BEEF-vdW run on Mg2GaIn3O8 in R3m, rhombohedral finished: onset energy of strong light absorption (abs. coeff. 10/μm) = 3.488 eV, R at 589 nm = 13.31 %, n(589 nm) = 2.147, extinction coefficient κ (λ = 589 nm) = 0.057, n(193 nm) = 2.005, extinction coefficient κ (λ = 193 nm) = 0.636
r2SCAN meta-GGA run on CsRb3RhO4 in Cm, monoclinic finished: onset energy of strong light absorption (abs. coeff. 10/μm) = 1.965 eV, R at 589 nm = 25.14 %, n(589 nm) = 2.705, extinction coefficient κ (λ = 589 nm) = 0.852, n(193 nm) = 2.029, extinction coefficient κ (λ = 193 nm) = 1.299
DFT (PBEsol) run on K2Li2TiSe4 in C222, orthorhombic finished: onset energy of strong light absorption (abs. coeff. 10/μm) = 2.447 eV, R at 589 nm = 23.06 %, n(589 nm) = 2.842, extinction coefficient κ (λ = 589 nm) = 0.122, n(193 nm) = 1.965, extinction coefficient κ (λ = 193 nm) = 1.274
r2SCAN meta-GGA run on BeAg2SiSe4 in I-4 finished: onset energy of strong light absorption (abs. coeff. 10/μm) = 2.828 eV, R at 589 nm = 24.89 %, n(589 nm) = 2.990, extinction coefficient κ (λ = 589 nm) = 0.072, n(193 nm) = 2.262, extinction coefficient κ (λ = 193 nm) = 1.657